DFT results

Formula; Symmetry; Case; experiment; Method; Result
Mg13Se7S6; R-3m; -; -; DFT-HSE06; calculated smallest valence-to-conduction band separation at the same k-point 3.64 eV
Ca3Mg2Hg3; P6_3/mcm; -; -; DFT-r2SCAN; bulk modulus 38 GPa
rhombohedral RbGeI3; R3m; -; -; r2SCAN+rVV10; formation energy from the elements -0.86 eV atom⁻¹
InAl3Bi3As; R3m; -; -; DFT-r2SCAN; net magnetic moment μ 0.00 Bohr magnetons per atom
HfZr2TiO8; P-1; (21-1) surface; -; DFT-r2SCAN; γ_surf 1.17 J/m2
Cs2CdSnSe4; C2/c; -; -; r2SCAN+rVV10; "elastic shear modulus 8 GPa; Young's modulus E 22 GPa"
Pb3BiAuS5; R3m; -; -; HSE06 with spin-orbit coupling; Rashba character of the spin texture around the valence band maximum in HSE06 58 %
Se3S; P3_121; temperature: 600, bands: hse06, carriers: holes, doping: 19; -; r2SCAN's bands fitted to HSE06's (with spin-orbit coupling); band gap used in the calculation (HSE06 with spin-orbit coupling) 1.89 eV
Li3Pb2Lu3Te8; P2/m; -; -; r2SCAN+rVV10; "elastic shear modulus 22 GPa; Young's modulus E 56 GPa"
HgInGaTe4; P2_12_12_1; -; -; r2SCAN+rVV10; net magnetic moment μ 0.00 Bohr magnetons per atom
HgAl2GeSb4; I-42m; -; -; DFT-r2SCAN; "ρ_calc 5.57 g/cc; energy relative to competing phases 47 meV atom⁻¹; crystal binding energy relative to isolated atoms 2.80 eV atom⁻¹"
BaCdGeS4; Fdd2; -; -; TASK; calculated difference between the minimum direct gap and the fundamental gap with the TASK functional 0.00 eV
LiSc2HfO2N2; R-3m; -; -; r2SCAN+rVV10, from the optical spectrum; Drude plasma frequency 3.93 eV
KNaTaWO6; P4bm; -; -; DFT-r2SCAN; V/N 12.1 Å³ per atom
SiN2; P-6m2; -; -; DFT-r2SCAN; formation energy from the elements 0.02 eV atom⁻¹
Sc2Ge2O7; Fd-3m; -; -; DFT-HSE06; calculated smallest valence-to-conduction band separation at the same k-point 5.74 eV
zircon-type ScPO4; I4_1/amd; -; density 3.7 g/cm³ (tetragonal); DFT-r2SCAN; "ρ_calc 3.70 g/cc; energy relative to competing phases -151 meV atom⁻¹; crystal binding energy relative to isolated atoms 6.28 eV atom⁻¹"
HfTi3TaN5; Cm; -; -; anisotropic Eliashberg theory in r2SCAN; anisotropic Eliashberg Tc (r2SCAN) 15.0 K
HfTa7Ge8As7Se; P4mm; -; -; DFT-r2SCAN; formation energy from the elements -0.46 eV atom⁻¹
LiScTi2O6; R3; -; -; DFT-r2SCAN; V/N 10.4 Å³ per atom
orthorhombic GeSe; -; carriers: electrons; -; HSE06 with spin-orbit coupling where it matters, over all directions; electron effective mass 0.11 m0
WOs2Al3Ge2; P4/mmm; -; -; DFT-r2SCAN; "ρ_calc 11.60 g/cc; energy relative to competing phases 69 meV atom⁻¹; crystal binding energy relative to isolated atoms 5.64 eV atom⁻¹; Fermi-level density of states 0.21 per eV per atom"
MnFeSi4; Cmce; -; -; DFT-r2SCAN; V/N 12.6 Å³ per atom
DyBi2O4I; P4/mmm; -; -; DFT-r2SCAN; formation energy from the elements -2.10 eV atom⁻¹
ordered Hf0.5Ti0.5O2; I4_1md; -; -; PBE0; "high-frequency relative permittivity 4.94; lowest optical phonon frequency ω_opt(Γ) 10 cm⁻¹; top of the phonon spectrum at Γ with the LO–TO correction applied 823 cm⁻¹"
Re2Fe3Si8; I4_1/a; -; -; DFT-r2SCAN; V/N 12.7 Å³ per atom
ZrS2; P-3m1; -; -; DFT-HSE06; calculated smallest valence-to-conduction band separation at the same k-point 2.36 eV
MgSn4Sb; P6/mmm; -; -; r2SCAN+rVV10; formation energy from the elements 0.01 eV atom⁻¹
Hg3TeI4; Cc; -; -; DFT-HSE06; "calculated smallest valence-to-conduction band separation at the same k-point 2.45 eV; calculated Eg^SOC 2.17 eV"
Sr2HgAs2; Cmc21; -; -; r2SCAN+rVV10; r2SCAN Boltzmann-transport lattice thermal conductivity κl along the best-conducting direction at 300 K 1.55 W/m·K
BiSbAs2; R3m; -; -; r2SCAN+rVV10; formation energy from the elements -0.02 eV atom⁻¹
Lu3Os; Pnma; -; -; DFT-r2SCAN; V/N 24.6 Å³ per atom